DFT results

CuNiTe (space group F-43m)
functional: optB86b-vdW
density of states within about 0.2 eV of the Fermi level: 0.527 states/eV per atom
mean Fermi velocity: 5.854 10⁵ m/s

Si7C (space group Amm2), [100]–[001] shear strain: +3.38%
functional: optB86b-vdW
density of states within about 0.2 eV of the Fermi level: 0.087 states/eV per atom

Ga2AlMo3Sb3 (space group Fmm2)
functional: r2SCAN+SOC
density of states within about 0.2 eV of the Fermi level: 0.104 states/eV per atom

InZnPt2Sr (space group I-4m2)
functional: PBEsol+SOC
density of states within about 0.2 eV of the Fermi level: 0.429 states/eV per atom

RhPdO2 (space group R-3m), -1% uniaxial strain along [11-20]
functional: DFT (r2SCAN)
density of states within about 0.2 eV of the Fermi level: 0.144 states/eV per atom
energy relative to the unstrained cell: 0.517 meV/atom
uniaxial stress, positive in tension: -1.484 GPa

TaTiBa2O6 (space group P4/mmm)
functional: hybrid DFT (HSE06)
density of states within about 0.2 eV of the Fermi level: 0.139 states/eV per atom

Ga3Ir2 (space group P-3m1)
functional: vdW-DF-C09
density of states within about 0.2 eV of the Fermi level: 0.543 states/eV per atom

MgAgAl4 (space group C2/m), +2.4% biaxial strain in the (001) plane, other dimensions held
functional: LDA (VWN)
density of states within about 0.2 eV of the Fermi level: 0.382 states/eV per atom

NiAs-type CuSn, biaxial ε_∥ = +1.2%, (10-10) plane
functional: hybrid DFT (HSE06)
remark: doubtful: the k-mesh, or the interpolation on it, may be too coarse
density of states within about 0.2 eV of the Fermi level: 0.277 states/eV per atom
mean Fermi velocity: 13.04 10⁵ m/s

Si4GeC3 (space group P-43m)
functional: hybrid DFT (HSE06)
density of states within about 0.2 eV of the Fermi level: 0.057 states/eV per atom

Ga4Ca2Sr (space group Immm), biaxial ε_∥ = +3.6%, (001) plane
functional: hybrid DFT (HSE06)
density of states within about 0.2 eV of the Fermi level: 0.409 states/eV per atom
energy relative to the unstrained cell: 19.17 meV/atom
mean in-plane stress, positive in tension: 2.935 GPa

L12 Ir3Ti (space group Pm-3m)
functional: DFT (r2SCAN)
density of states within about 0.2 eV of the Fermi level: 0.648 states/eV per atom
mean Fermi velocity: 4.910 10⁵ m/s

PdPtCa2 (space group P4/mmm)
functional: hybrid DFT (HSE06)
density of states within about 0.2 eV of the Fermi level: 0.228 states/eV per atom
mean Fermi velocity: 8.303 10⁵ m/s
shear modulus (Hill average): 26.39 GPa
Young's modulus (Hill average): 69.63 GPa
elastic constant C11: 102.7 GPa
elastic constant C12: 53.39 GPa

VWS3Se (space group P3m1), biaxial ε_∥ = +1.5%, (0001) plane
functional: HSE06+D3(BJ)
density of states within about 0.2 eV of the Fermi level: 0.066 states/eV per atom
spin polarisation near the Fermi level: 55.41 %
largest spin moment on one atom: 1.107 μB
energy relative to the unstrained cell: 5.120 meV/atom
mean in-plane stress, positive in tension: 3.409 GPa

Mo3P (space group Pm-3n)
functional: DFT-PBEsol
remark: doubtful
density of states within about 0.2 eV of the Fermi level: 0.545 states/eV per atom

Cu2MgCa3 (space group P4/mmm), biaxial ε_∥ = -1%, (100) plane
functional: LDA (VWN)
density of states within about 0.2 eV of the Fermi level: 0.838 states/eV per atom

ZnPdLa2As2O2 (space group P-4m2), under biaxial strain of +2.4% in the (110) plane, other dimensions fixed
functional: DFT-PBEsol
density of states within about 0.2 eV of the Fermi level: 0.459 states/eV per atom
energy relative to the unstrained cell: 11.40 meV/atom
mean in-plane stress, positive in tension: 3.959 GPa

SnCu2S3 (space group Imm2), biaxial ε_∥ = +2%, (001) plane
functional: r2SCAN-L
density of states within about 0.2 eV of the Fermi level: 0.067 states/eV per atom

ScNi4Cu (space group F-43m), at 6 GPa
functional: WC
density of states within about 0.2 eV of the Fermi level: 1.013 states/eV per atom

anti-ThCr2Si2-type BiEr2O2 (space group I4/mmm)
functional: DFT-PBEsol
remark: doubtful
density of states within about 0.2 eV of the Fermi level: 2.308 states/eV per atom

Os4Al3Si (space group P4/mmm), on the lattice of Fe4Al3Si
functional: PBEsol+SOC
density of states within about 0.2 eV of the Fermi level: 0.419 states/eV per atom

Hf2TaNbGe2 (space group P-4m2)
functional: HISS+SOC
density of states within about 0.2 eV of the Fermi level: 0.270 states/eV per atom

CoFeMn2 (space group Pmm2), under 4 GPa
functional: DFT-PBEsol
density of states within about 0.2 eV of the Fermi level: 1.090 states/eV per atom
mean Fermi velocity: 2.862 10⁵ m/s

Ni5Fe (space group P-6m2)
functional: OFR2
density of states within about 0.2 eV of the Fermi level: 1.300 states/eV per atom
spin polarisation near the Fermi level: -74.81 %
largest spin moment on one atom: 2.553 μB

Y4CNS2 (space group P2/m)
functional: OFR2
density of states within about 0.2 eV of the Fermi level: 0.215 states/eV per atom

Nb2C (space group P4_2/mnm)
functional: DFT-PBEsol
density of states within about 0.2 eV of the Fermi level: 0.524 states/eV per atom
Drude plasma energy (mean over directions): 4.822 eV
Drude plasma energy (in the basal plane): 4.749 eV
Drude plasma energy (along c): 4.964 eV
resistivity times mean free path, ρλ (mean over directions): 10.73 10⁻¹⁶ Ω m²
resistivity times mean free path, ρλ (in the basal plane): 11.03 10⁻¹⁶ Ω m²

Mo5Ti (space group Cmmm)
functional: r2SCAN+SOC
density of states within about 0.2 eV of the Fermi level: 0.444 states/eV per atom

Ag4Al (space group Immm), at 15 GPa
functional: AM05
density of states within about 0.2 eV of the Fermi level: 0.231 states/eV per atom

NiGe (space group P4/nmm)
functional: DFT (r2SCAN)
density of states within about 0.2 eV of the Fermi level: 0.295 states/eV per atom
mean Fermi velocity: 6.322 10⁵ m/s
Drude plasma energy (mean over directions): 5.382 eV
Drude plasma energy (in the basal plane): 5.232 eV
Drude plasma energy (along c): 5.670 eV
resistivity times mean free path, ρλ (mean over directions): 13.32 10⁻¹⁶ Ω m²

NiZr3O (space group Cmcm), biaxial ε_∥ = +0.75%, (010) plane
functional: optB88-vdW
density of states within about 0.2 eV of the Fermi level: 0.701 states/eV per atom

PtRh (space group P4/mmm)
functional: rVV10
density of states within about 0.2 eV of the Fermi level: 1.962 states/eV per atom
Drude plasma energy (mean over directions): 8.479 eV
Drude plasma energy (in the basal plane): 8.378 eV
Drude plasma energy (along c): 8.677 eV
resistivity times mean free path, ρλ (mean over directions): 3.403 10⁻¹⁶ Ω m²
resistivity times mean free path, ρλ (in the basal plane): 3.468 10⁻¹⁶ Ω m²

Zn2CuMgSe4 (space group I-42m), same cell size and shape as MgAgZn2Se4
functional: MS0
density of states within about 0.2 eV of the Fermi level: 0.663 states/eV per atom